[HSE06 on r2SCAN geometries] In-Ga-Zn oxide (amorphous, 3:2:1 metal atomic ratio), In atom (bonded to 5 O and 1 H; to 6 O without the defect; 1.90 Å from the defect) at interstitial H (charge -1; as H on metal; nearest metals In at 1.8 Å, In at 1.9 Å, Zn at 3.0 Å, In at 3.2 Å and Ga at 3.2 Å) (remark: such values missed their lab check, which had only other elements; a learned potential made the glass; usually not the lowest form at this charge; includes a lasting rearrangement of the glass): indium-115 quadrupolar coupling C_Q = 213 MHz
[rev-vdW-DF2] the transition state for diffusion of F into the Mo(111) surface, the most weakly bound atom of an adsorbed layer of 9.7 F atoms/nm² (5 per cell), with the others left on the surface, between its most stable site up to 2.15 Å deep and that 2.15 to 4.3 Å deep: vibrational wavenumber of F in the frozen host (lower of two modes normal to the path) = 324 1/cm, larger of the two fluorine normal-mode frequencies transverse to the reaction path with the host immobilized = 634 1/cm
[TASK on r2SCAN geometries] Mo-doped Zn2SnO4 (P4122), 12.5% Mo_Zn, 3.1×10²¹ cm⁻³, ordered neutral dopants, site CN = 6 (O neighbors), undoped-host lattice (r2SCAN), w/o SOC (remark: not checked against measurements; the valence band edge is ill-defined): calculated Mo d in-gap level position (majority spin, mean) relative to the valence band maximum = 1.85 eV, calculated bottom of the Mo d level in the majority-spin channel within the bandgap, relative to the valence band maximum = 1.48 eV, calculated upper band edge of the in-gap Mo d level (majority spin) above the VB edge = 2.05 eV, electron filling of the spin-majority Mo d-derived gap level = 100 %, share on Mo of the majority-spin Mo d level in the gap = 78 %
[r2SCAN molecular dynamics] fluorinated bixbyite In2O3(111), with 10.1 F per nm², recoil ejection of InF from the surface, InF (bridging ligands included) given a 11.77 eV kick normal to and out of the surface, 2 In-O, 3 In-F and 1 F-In bonds to the surface, In lying 1.32 Å below the top atom, 1.78 nm² lateral cell, 0 K, one MD run, desorbing fragment = kicked atoms with retained ligands, minus any that broke loose: height gained by the departing fragment at t = 14.14 fs = 0.57 Å, height gained by the departing fragment at t = 26.03 fs = 1.01 Å, height gained by the departing fragment at t = 41.62 fs = 1.54 Å, height gained by the departing fragment at t = 57.14 fs = 2.02 Å, height gained by the departing fragment at t = 75.17 fs = 2.50 Å, height gained by the departing fragment at t = 95.58 fs = 3.00 Å
[r2SCAN+rVV10] originally bare a-Al2O3 slab with 5.4 S atoms/nm² substituted on O sites, surface area of 1.11 nm² per cell (remark: a rebuilt layer, which a real surface needn't reach; one patch of a glass that a learned potential made): broken backbonds per supercell = 3
[rev-vdW-DF2] atomic N adsorbed on Ru(0001) precovered with 2.9 CH2CHCH2 per nm², 1.02 nm² cell: net adsorbate charge (Bader partitioning of the electron density) = -0.90 e, change in surface work function after adsorption = 0.06 eV, maximum harmonic vibrational wavenumber of the adsorbate = 539 1/cm
[r2SCAN+rVV10] bare Rh(111) following chlorine adsorption, 16.1 × 10¹⁴ cm⁻² Cl added, removal of one surface atom as RhCl2(g), surface area of 0.75 nm² per cell (remark: not checked against measurements; a rebuilt layer, which a real surface needn't reach; an upper bound; r2SCAN+rVV10's magnetism here may be an artefact): E_rem, lowest value among the sites found, any ligands sourced from the surface = 3.18 eV
[PBEsol on HSE06 geometries] diamond cubic Si (Fd-3m), interstitial Rh, charge +1, spin 1, about Td symmetry, nucleus: Si with 4 Si at 2.35 Å, 4.75 Å from the atom with the most spin, mean of 4 alike (remark: not a gapped ground state in this method): ∫(ρ↑ − ρ↓) dV over the atom's Voronoi cell = 0.003 electrons
[HISS] an O vacancy near the interface of amorphous Y2O3 on amorphous SiO2, 0.2 Å into the amorphous SiO2 from interface 1, at a site bonded to 2 Si + 1 Y, Fermi level at the VBM of amorphous Y2O3, against O2 molecules (remark: one site in one model; not checked against measurements): defect formation energy in charge state +1 = 4.78 eV, defect formation energy in charge state 0 = 5.80 eV
[r2SCAN+rVV10] IrO2 (110) surface, no adsorbates, etch step SF6(g) → 3 F (each on 1 Ir) + SF3 (on 1 O) (SF6 breaking its S-F bond), surface area of 1.20 nm² per cell (remark: not checked against measurements): E_ads of the reactant prior to reaction (more negative = stronger binding) = -0.69 eV
[r²SCAN] Co diffusion along the Σ5 (310)[001] symmetric tilt grain boundary in fcc Cu (remark: this method missed its lab check): segregation energy from the energetically most favorable site in bulk copper (negative if exothermic) = -0.10 eV
[r²SCAN] a-Ga-Zn-O (cation ratio Ga:Zn = 2:1), O atom (bonded to 2 Ga and 1 Zn; 3.66 Å from the defect) at interstitial H (charge -1; as H on metal; nearest metals Zn at 1.6 Å, Zn at 1.7 Å, Zn at 2.8 Å, Ga at 3.0 Å and Zn at 3.1 Å) (remark: such values missed their lab check; a learned potential made the glass; usually not the lowest form at this charge): ¹⁷O quadrupole coupling constant (C_Q) = 5.60 MHz, quadrupolar asymmetry = 0.58
[RPBE//r2SCAN+rVV10] bare Ag(111) following hydrogen adsorption, 4.6 × 10¹⁴ cm⁻² H added, removal of one surface atom as AgH(g), surface area of 0.86 nm² per cell (remark: not checked against measurements; an upper bound): E_rem, lowest value among the sites found, any ligands sourced from the surface = 1.93 eV
[r²SCAN] a-In-Ga-O (cation ratio In:Ga = 2:1), In atom (bonded to 5 O; 3.51 Å from the defect) at two interstitial H from a split H2 (charge 0; as one H on metal and a hydroxyl; the metals nearest to either H are In at 1.8 Å, Ga at 2.6 Å, In at 2.7 Å, In at 2.7 Å and In at 2.8 Å) (remark: such values missed their lab check, which had only other elements; a learned potential made the glass): indium-115 quadrupolar coupling C_Q = 202 MHz, quadrupolar asymmetry = 0.56
[r2SCAN+rVV10//rev-vdW-DF2] Si2Cl6 adsorbate on a NiSi(111) slab with Ni/Si termination and 1.9 preadsorbed C5H5 per nm², in-plane cell area 1.54 nm² (remark: the same calculation in rev-vdW-DF2 missed its lab check on clean surfaces; the clean surface's cell may differ in width): change in adsorption energy relative to the clean surface (positive = weaker binding) = -0.12 eV
[r2SCAN + T-matrix and Boltzmann transport] wurtzite GaN (P63mc), interstitial P, neutral, 1 unpaired electron, 1e20 defects/cm³, 300 K, relaxation-time approximation (remark: this method missed its lab check; leaves out scattering by the defect's spin or reorientation): upper cutoff frequency for 50% of the cumulative phonon thermal conductivity = 2.0 THz, MFP below which phonons contribute 50% of the lattice thermal conductivity = 800 nm
[r2SCAN+rVV10] non-polar orthorhombic (Pbcn) HfO2 with Si on 3.12% of the cation sites and Ce on 3.12% of the cation sites, stress-free, one quasi-random Hf30SiCeO64 cell: average effective coordination number of Si = 5.8, mean bond length around Si = 1.840 Å, average effective coordination number of Hf = 5.8, mean bond length around Hf = 2.080 Å, average effective coordination number of Ce = 5.8, mean bond length around Ce = 2.217 Å
[PBEsol on r2SCAN geometries] NV2 (P-31m), Si diffusing by the vacancy mechanism, substitutional on the V site, paired with a V vacancy, chemical potentials limited by the elemental phases or spontaneous vacancy formation, competing compounds neglected (remark: the same calculation in r2SCAN missed its lab check; diffusion in real samples may be far faster): activation energy for diffusion including vacancy formation in the vanadium-rich limit = 5.14 eV, activation energy for diffusion including vacancy formation in the nitrogen-rich limit = 3.45 eV
[r²SCAN] HfO4Si (I4_1/amd), Sb substitutional on Hf, N↑ − N↓ equivalent to 1 μB at q = -4 and 0 μB at q = -5 (remark: one charge is never the lowest (negative U); it has rearranged away from the named sites; an unsure charge correction; such values missed their lab check): emission FWHM at 0 K for hole capture in charge state -5 = 0.56 eV
[BEEF-vdW on rev-vdW-DF2 geometries] clean (110) facet of NiAl, ordered monolayer of the phosphonic acid C6H7O3P (R-PO(OH)2 → RPO3* + H2, R = phenyl), 4.33 × 10¹⁴ molecules/cm², 2 per cell (remark: not checked against measurements): ΔE_rxn per molecule (vs uncoated surface + gas, negative if favourable) = -2.15 eV, work function of the bare surface = 4.89 eV
[CCSD(T)//ωB97X-D3(BJ)] gas-phase dissociative ionization e⁻ + Co(NH2)(chd) → Co(chd)⁺ + NH2 + 2 e⁻, chd: 1,3-cyclohexadiene (remark: not checked against measurements; a ground state's spin is unsure; spin-contaminated): thermodynamic threshold energy at 0 K = 9.40 eV
[r2SCAN+rVV10] SiO2(101) (α-cristobalite, 4.9 single silanols/nm²), band of the bend of OH bonded to Si and Zr (mixed with the bend of OH bonded to Si; Si-O stretch of OH bonded to Si; one mode per cell) at the reacting site before the step Zr-O-H* + HfCl4 → Zr-O-HfCl3* + HCl (earlier: ZrCl4 binds at O-H and loses Cl as HCl, then H2O replaces the grafted group's Cl with OH, releasing HCl (three times)), in-plane cell area of 1.6 nm² (remark: such values missed their lab check in r2SCAN+rVV10): ν̃_harm = 992 1/cm
[harmonic transition-state theory on rev-vdW-DF2] the reaction Al(EtCp)(CH3)* → Al(EtCp)* + CH3* on Al/Ru-terminated RuAl(110) (remark: this method missed its lab check on barriers): log10(k_rev/s⁻¹) at 300 °C, per site at unit coverages = 9.3
[PBEsol on HSE06 geometries] beta-Ga2O3, Pt substitutional on Ga, charge 0, spin 1/2, on the Ga site with 6 O at a mean 2.00 Å, about C1 symmetry, nucleus: Pt with 6 O at 2.01 to 2.29 Å, part of the defect and with the most spin: ∫(ρ↑ − ρ↓) dV over the atom's Voronoi cell = 0.566 electrons
[a mean-field microkinetic model on optB88-vdW//rev-vdW-DF2 (worse than guessing on published processes)] iridium thermal ALD on Ir(211) with [Ir(η⁵-C5H4Me)(η⁴-1,3-C6H8)] as the metal source and HCOOH as the counter-reactant, doses: 10 Pa for 2 s then 100 Pa for 10 s, with 5 s purges, chd: 1,3-cyclohexadiene (remark: this model missed its lab check; every site acts as a step edge in the model; the precursor already loosens a ligand as it lands; the model has no sink for the precursor's carbon, so any that stays limits growth; self-limited growth, with solid C favoured; growth that counts as self-limited may still rise with the dose): net growth per cycle (GPC) of Ir at 300 °C = 15 atoms/nm²
[DD-r2SCAN] GaInO4Zn (P2/m), Hf substitutional on In paired with the O self-interstitial, ordered-cation cell, In site, coordination number 6 (O), d_avg = 2.19 Å, M = 1 μB (q = +2), M = 0 μB (q = +1) (remark: such values missed their lab check): reorganisation energy λ for q = +2, starting at the q = +1 equilibrium geometry = 1.34 eV, Huang–Rhys factor for lattice relaxation after the charge-state change +1 → +2, evaluated in charge state +2 = 42, effective vibrational quantum ħΩ at charge +2 along the generalized coordinate Q between charge states +2 and +1 = 28 meV, reorganisation energy λ for q = +1, starting at the q = +2 equilibrium geometry = 1.61 eV, Huang–Rhys factor for lattice relaxation after the charge-state change +2 → +1, evaluated in charge state +1 = 47, effective vibrational quantum ħΩ at charge +1 along the generalized coordinate Q between charge states +2 and +1 = 31 meV
[RPBE] single Na atom adsorbed on Ni(100): adatom–Ni bond length (shortest) at the lowest-barrier diffusion transition state = 2.81 Å, height above the topmost atom of the clean surface at the saddle point of the lowest-barrier hop = 2.46 Å, net Bader charge at the saddle point of the lowest-energy hopping path = 0.80 e, abs(μ_spin) on the adatom (Hirshfeld, easiest-hop saddle) = 0.05 μB
[LAK] Ti_Al in a-Al2O3 between ruthenium electrodes with (0001) surfaces, interface 1, 2.3 Å from the electrode's outermost plane, site bonded to 3 O and 2 Ru, 10.5×10¹³ /cm² (remark: one site in one model; not checked against measurements): formation energy at the electrode's Fermi level (against hcp Ti and fcc Al) = 0.12 eV
[r²SCAN] a-In-Ga-O (cation ratio In:Ga = 1:1), O atom (bonded to 3 In; 3.82 Å from the defect) at an O vacancy (charge +2; the missing O was bonded to 3 In and 1 Ga; nearest metals In at 2.4 Å, In at 2.4 Å, Ga at 2.5 Å, In at 2.6 Å and Ga at 3.1 Å) (remark: not checked against measurements; a learned potential made the glass; includes a lasting rearrangement of the glass; without the cell's charged background, about 0.2 eV higher per unit of positive charge; with the core hole its sign may differ): initial-state O 1s core-level binding energy shift relative to the O average in the defect-free film = 0.10 eV, initial-state O 1s core-level binding energy shift relative to the same atom in the defect-free structure = 0.04 eV
[optB86b-vdW on r2SCAN geometries] Al3Nb (I4/mmm), Au substitutional on Al, lowest of the nonequivalent sites, elemental-reference or zero-vacancy-energy bounds for the rich limits, equilibrium with other compounds disregarded (remark: not checked against measurements): dissolution energy of Au from bulk Au (Nb-rich) = -0.36 eV, dissolution energy of Au from bulk Au (Al-rich) = 0.20 eV
[r2SCAN ΔSCF] a-In-Zn-O (cation ratio In:Zn = 1:3), O atom (of a hydroxyl; neighbours Zn at 2.06 Å (which has 4 O), Zn at 2.07 Å (4 O), Zn at 2.12 Å (4 O); H at 0.972 Å; 0.97 Å from the defect) at interstitial H (charge +1; as a hydroxyl; nearest metals Zn at 2.3 Å, Zn at 2.4 Å, Zn at 2.5 Å, Zn at 2.8 Å and In at 3.3 Å) (remark: a learned potential made the glass; includes a lasting rearrangement of the glass; without the cell's charged background, about 0.2 eV higher per unit of positive charge): O 1s XPS binding energy shift vs. the mean over O atoms in the defect-free film = 1.38 eV
[r2SCAN ΔSCF] a-Al2O3 with W(110) top and bottom electrodes, W atom (bonded to 1 O at 2.10 Å and 8 W at 2.62 to 3.15 Å; in the electrode's outer plane) in a stack (remark: atoms' shifts narrowly missed their lab check; one small model of the interface; the stack has a lower, rebuilt form): W 4f7/2 XPS peak position in binding energy (E_F = 0, calibrated to one measured peak) = 30.87 eV, W 4f chemical shift from the mean binding energy in the electrode interior = -0.24 eV